Calculated properties

formula, symmetry, method, energy of mixing from HgSnAs2 and ZnSnAs2 in the I-42d structure [meV/atom]
ZnHgSn₂As₄, No. 82, r²SCAN+D3(BJ)+SOC, 4.676